DFT results

When the PtAgCu2(100) surface in No. 139 (4.0 Å film) is calculated with hybrid DFT (HSE06), the computed E_gap is 0.00 eV.

We ran optB88-vdW on a neutral Au-on-Sn antisite in AuCu4Sn in No. 216 (24-atom cell, from the pure elements) (remark: doubtful: it includes the strain energy of another functional's geometry) and found that its formation energy E_f is -0.16 eV.